Task: estimate the r²SCAN result for wurtzite AlN with Ca on 4.17% of the cation sites and Zr on 4.17% of the cation sites (stress-free, one quasi-random Al44Ca2Zr2N48 cell) (remark: the same calculation in r2SCAN+rVV10 missed its lab check).
Answer: high-frequency dielectric constant perpendicular to the c axis 4.41 and high-frequency relative permittivity ε∞ along c 4.62